aluminum arsenide, (110) film, approx. thickness 8 Å, P instead of the outermost As by HSE06 -> theoretical direct band gap 2.368 eV